DFT results

compound, symmetry, system, method, Be–As nearest-neighbour bond length for charge 0 [Å], Be dopant offset from the lattice site at q = 0 [Å], Be–As nearest-neighbour bond length for charge -1 [Å], Be dopant offset from the lattice site at q = -1 [Å]
Al8 As7 Sb1, F-43m, "Be(Al), ordered alloy, 16e site, 3 As + 1 Sb neighbours at a mean 2.49 Å", HSE06 hybrid DFT, 2.28, 0.09, 2.30, 0.02